Calculated properties

1. VHf2CN2 [No. 156]: r2SCAN (remark: doubtful) heat of formation -1.42 eV per atom
2. TiSiC2 [No. 156]: PBEsol heat of formation -0.11 eV per atom
3. NbTaC [No. 156]: AM05+SOC (remark: doubtful: it includes the strain energy of another functional's geometry) heat of formation -0.59 eV per atom
4. Sr4SeS3 [No. 221]: PBEsol heat of formation -2.15 eV per atom
5. Ta3ZrC4 [No. 47]: PBEsol heat of formation -0.75 eV per atom
6. AlLiSi [No. 216]: PET-OMat-S (machine-learned potential) heat of formation -0.22 eV per atom
7. ZrNbN [P3m1]: MACE-MPA-0 (machine-learned potential) heat of formation -1.03 eV per atom
8. InCuTi2 [No. 139]: MACE-MPA-0 (machine-learned potential) heat of formation -0.09 eV per atom
9. NbHfSi [No. 156]: LDA heat of formation -0.18 eV per atom
10. Ag2CoTi [No. 99]: PET-OMat-S (machine-learned potential) heat of formation -0.04 eV per atom
11. L12 Tl3La [No. 221]: LDA heat of formation -0.45 eV per atom [measured: formation enthalpy -181 kJ/mol (AuCu3 type, 298 K, calorimetry)]
12. YC6 [No. 221]: TPSS heat of formation 1.97 eV per atom
13. titanium orthosilicate (TiSiO4) [No. 65]: PBE heat of formation -2.76 eV per atom
14. C15 Pt2La: PBE heat of formation -1.06 eV per atom
15. rock salt columbium carbide: PBEsol heat of formation -0.64 eV per atom [measured: formation enthalpy -33.6 kcal/mol (cubic)]
16. Sn2NiPd [No. 164]: PET-OMat-S (machine-learned potential) heat of formation -0.38 eV per atom